First-principles data

ordered CoGe0.25Si0.75 (P21, monoclinic), shear strain of +6.75% between the [100] and [010] directions
functional: PBEsol
strain energy: 18.60 meV atom⁻¹
shear stress component: 8.029 GPa